Calculated properties

At the DFT (r2SCAN) level, trigonal SrCoO6Br (space group #149) (-0.5% uniaxial strain along [0001]) shows a volume of 12.4 Å^3/atom. At the TM level, tetragonal LiHg2TlS4 (space group #121) shows a volume of 24.5 Å^3/atom. At the r²SCAN+SOC level, rhombohedral Zr4CN3 (space group #166) (at 6 GPa) shows a calculated E_gap of 0.00 eV. At the DD-r²SCANH level, hexagonal RbY2CsS4 (space group #187) shows a calculated E_gap of 4.04 eV.